First-principles data

| compound | space group | method | remark | net moment [μB/atom] |
|---|---|---|---|---|
| L10 NiPd | - | HSE06 | - | 0.7 |
| Cl₄CuSr | I4/mcm | HSEsol | not the ground state | 0.2 |